α-PbO₂ (No. 60), +1% [100] uniaxial strain
functional: PET-OMAD-S+D3(BJ) (machine-learned potential)
strain-induced change in total energy: 0.375 meV atom⁻¹
σ (uniaxial, tension positive): 0.920 GPa

open-framework Si (Si24), uniaxial [010] strain of +1.6%, laterally clamped
functional: r²SCAN
strain-induced change in total energy: 3.505 meV atom⁻¹
σ (uniaxial, tension positive): 3.195 GPa

B2 GaCo, +2% [001] uniaxial strain
functional: LAK
strain-induced change in total energy: 1.882 meV atom⁻¹
σ (uniaxial, tension positive): 2.306 GPa

MoMg₃P₄ (No. 31), -1% [100] uniaxial strain
functional: TM
strain-induced change in total energy: 0.256 meV atom⁻¹
σ (uniaxial, tension positive): -0.337 GPa